Simulation summary

rev-vdW-DF2 run on amorphous SiO2 surface model (OH coverage = 4.1 nm⁻²), band of the Hf-N stretch of N bonded to two C and Hf (mixed with the N-C stretch of CH3 bonded to N; one mode per cell) at the reacting site before the step (O)2Hf(NEtMe)2* + H2O → (O)2Hf(NEtMe)(OH)* + HNEtMe (earlier: Hf(NEtMe)4 binds at O-H and loses NEtMe as HNEtMe, then the grafted group loses NEtMe as HNEtMe to another O-H), simulation cell of 1.5 nm² (remark: one small patch, and a learned potential made the glass) finished: average interatomic distance in the bonds that stretch = 2.035 Å